Calculated properties

r2SCAN+U run on CoZrF6 in R-3m finished: energy above hull (E_hull) = 23 meV atom⁻¹, crystal density = 3.32 g/cm^3